DFT results

With r²SCAN+rVV10 with HSE06 band edges, we obtain for lanthanum gallate (110) (Pnma) on top of barium antimonate (11-20) (P-31m) a valence band offset ΔEv (positive if lower in BaSb2O6) of 0.85 eV and a conduction band offset ΔEc (positive if lower in BaSb2O6) of 1.49 eV.